Simulation summary

clean β-Si3N4(0001) slab, surface N atom (bonded to 3 Si, and to Si of the adsorbate; 1.5 Å below the adsorbate-free surface's top heavy atom) beside the adsorbed product of the step SiCl3* → SiCl2* + Cl* (earlier: Si2Cl6 dissociates at its bond to SiCl3; SiCl3 = trichlorosilyl), 0.67 nm⁻² coverage / HSE06 ΔSCF on r2SCAN+rVV10 geometries (remark: its lab check passed, but had no case like this; the surface is metastable, as it has a lower form; the product may have lower forms) / N 1s core ionization energy (relative to the vacuum level of the surface with no adsorbate, calibrated using one experimental peak) 403.88 eV / nitrogen 1s core-electron binding energy shift (ΔCEBE) from the same level in the substrate 1.22 eV